CeMg2H7 (space group P41212, tetragonal) / r2SCAN and PBEsol+U / ionic dielectric constant: 10.9 / ωLO,max: 1333 cm^-1